| compound | system | method | remark | axial ⁹¹Zr hyperfine coupling b (A∥ = a + 2b) [MHz] |
|---|---|---|---|---|
| m-ZrO2 | La replacing Zr next to Sc replacing Zr (LaZr–ScZr), charge -1, spin 1/2, about C1 symmetry, nucleus: Zr with 7 O at 2.03 to 2.35 Å, 3.84 Å from the atom with the most spin | DD-PBE0 on HSE06 geometries | this charge is never the stable one; the isotropic part lacks core polarization | -2.42 |